{"formula": "SiH₃ on Me-amd-precovered Ir(111) (2.5 Me-amd/nm²)", "case": "1.61 nm² cell, Me-amd: N,N'-dimethylacetamidinate", "xc": "rev-vdW-DF2", "remark": "this method missed its lab check on clean surfaces; a bond is so stretched that an adsorbate may be little more than its pieces", "E_f (vs. SiH₄(g), H₂(g)) [eV]": -1.99}
{"formula": "H interstitial near the amorphous Al₂O₃/amorphous Si₃N₄ interface", "case": "1.1 Å into the amorphous Si3N4 from interface 2, bonded to 1 O at charge +1, bonded to 1 Al + 1 Si at charge -1, Fermi level at the VBM of amorphous Si3N4, against H2 molecules", "xc": "hybrid DFT (HSE06)", "remark": "one site in one model; its depth differs with its charge; not checked against measurements", "E_form(q = +1) [eV]": -0.90}
{"formula": "an O vacancy near the interface of HfO2/SiO2 on Si(001) (model 2)", "case": "0.6 Å into the amorphous SiO2 from interface 3, the second interface of SiO2 with HfO2, at a site bonded to 1 Hf + 1 Si, Fermi level at the VBM of Si, against O2 molecules", "xc": "hybrid DFT (HSE06)", "remark": "one site in one model; a nearby site is lower; a lower state of another sort isn't counted; not checked against measurements", "E_form(q = +2) [eV]": 5.79}
{"formula": "cyclo-CH₂CH₂CH₂CH₂CH adsorbed on Rh(100)", "xc": "rev-vdW-DF2", "remark": "this method missed its lab check; some starts fell apart, so it may be short-lived", "E_f (vs. CH₄(g), H₂(g)) [eV]": 3.21}
{"formula": "interstitial O near the interface of amorphous Al2O3 on amorphous InGaZnO4", "case": "0.5 Å into the amorphous InGaZnO4 from interface 2, bonded to 1 O + 1 Zn at charge +2, bonded to 1 Al + 2 In + 1 Zn at charge -2, Fermi level at the VBM of amorphous InGaZnO4, against O2 molecules", "xc": "HISS", "remark": "one site in one model; not checked against measurements", "E_form(q = +1) [eV]": -1.31, "E_form(q = 0) [eV]": 0.87}
{"formula": "IrSi", "sg": "Pnma", "case": "neutral Si vacancy, rich limits set by the pure elements or spontaneous vacancies, ignoring other compounds", "xc": "optB86b-vdW on r2SCAN geometries", "remark": "not checked against measurements", "energy of formation at Ir-rich chemical potentials [eV]": 2.17, "energy of formation at Si-rich chemical potentials [eV]": 3.47}
{"formula": "Mo_Al near the interface of monolayer MoS₂ capped with amorphous Al₂O₃", "case": "2.3 Å into the amorphous Al2O3 from interface 1, at a site bonded to 4 O, Fermi level at the VBM of monolayer MoS2, against bcc Mo and fcc Al", "xc": "HSE06+D3(BJ)", "remark": "one site in one model; includes a wider rearrangement of the stack; not converged with the cell's size; a hybrid's energy for a metal is a doubtful reference; not checked against measurements", "E_form(q = +3) [eV]": 1.68, "E_form(q = +2) [eV]": 2.20}
{"formula": "fluorine substituting for oxygen in amorphous gallium zinc oxide with Ga:Zn = 1:2", "case": "mean over sites, Fermi level at the conduction band minimum, against ½F2 and ½O2", "xc": "DFT (r2SCAN)", "remark": "a learned potential made the glass; not checked against measurements; some of its traps are shallow in r2SCAN, and may ionise in a larger cell", "E_form, charge state -1 [eV]": 0.43}
{"formula": "Zr(CH3CH(CH2)CH3)I3 adsorbed on Al-terminated D023-ZrAl3(110)", "xc": "rev-vdW-DF2", "remark": "this method missed its lab check", "formation energy referenced to solid Zr and gas-phase CH₄, HI and H₂ [eV]": -3.95}
{"formula": "F on O's site in amorphous InGaZnO4 of low density (5.24 g/cm³)", "case": "at an O site originally bonded to Ga at 1.86 Å, Ga at 1.90 Å, Zn at 2.03 Å, Zn at 2.27 Å, Fermi level at the conduction band minimum, against ½F2 and ½O2", "xc": "HSE06 (relaxed in HSE06)", "remark": "a learned potential made the glass; not checked against measurements; one site in one model; includes a lasting rearrangement of the glass", "E_form, charge state +1 [eV]": -0.21}
{"formula": "RuCl₂(CO) on the mixed aluminum/ruthenium-terminated RuAl (110) surface", "xc": "RPBE//rev-vdW-DF2", "remark": "the same calculation in rev-vdW-DF2 missed its lab check", "E_form (ref. Ru(s), CH₄(g), H₂O(g), HCl(g), H₂(g)) [eV]": 0.72}
{"formula": "interstitial Cl near the interface of amorphous Al2O3 on amorphous InGa3Zn2O8", "case": "1.3 Å into the amorphous InGa3Zn2O8 from interface 2, bonded to 1 Ga + 1 In + 1 Zn at charge +1, bonded to 1 Ga + 1 Zn at charge -1, Fermi level at the VBM of amorphous InGa3Zn2O8, against Cl2 molecules", "xc": "HISS", "remark": "one site in one model; includes a wider rearrangement of the stack; the defect moves or rebonds away from this site; not checked against measurements", "E_form(q = -1) [eV]": 2.96}